Simulation summary

[PW91] rhombohedral Sb (R-3m, No. 166) (remark: doubtful): electronic DOS in a window of about ±0.2 eV centered on the Fermi energy = 0.063 states/eV per atom
[GGA-PBEsol] Zr2AlN3 (I4/mmm), (001) surface, 20.0 Å film: electronic DOS in a window of about ±0.2 eV centered on the Fermi energy = 0.296 states/eV per atom
[SCAN] tetragonal LuNi₂B₂C (I4/mmm, No. 139): electronic DOS in a window of about ±0.2 eV centered on the Fermi energy = 0.472 states/eV per atom
[GGA-PBE] orthorhombic Mn₂FeGe (Ama2, No. 40), (100) face, 4.2 Å slab: electronic DOS in a window of about ±0.2 eV centered on the Fermi energy = 1.061 states/eV per atom, spin polarisation near the Fermi level = -40.03 %, largest atomic spin magnetic moment = 3.103 Bohr magnetons